formula & system & theory & remark & ¹⁷O quadrupolar coupling constant C_Q [MHz] \\
\hline
a-InGaZnO$_4$ model prepared by cooling at 270 K/ps & O atom (bonded to 2 In, 1 Ga and 1 Zn; to 2 In and 1 Ga without the defect; 3.47 Å from the defect) at interstitial H (charge -1; as a hydroxyl; nearest metals Zn at 2.4 Å, Ga at 2.4 Å, Ga at 2.8 Å, Ga at 3.4 Å and Ga at 3.6 Å) & HSE06 on r2SCAN geometries & such values missed their lab check; a learned potential made the glass; metals trap two of the electrons, and in HSE06 such forms are almost never as stable as charge +1; includes a lasting rearrangement of the glass & 4.37 \\